DFT results

[HSE06] ZrMo2SiC4(11-20) slab [P3m1], 8.5 Å thick film: DOS within ~0.2 eV of E_F = 0.229 states/eV per atom
[PBEsol] Co2PtNi4 [Imm2]: mean atomic volume = 11.2 Å^3/atom
[HISS] Rh2ZnB(110) slab [Cmcm], 5.6 Å thick film: calculated E_g = 0.00 eV
[PBEsol+DMFT] HNiOCl [R3m]: maximum PM-phase persistent d-shell moment = 1.872 μB, largest instantaneous d-shell moment m_inst = 1.905 μB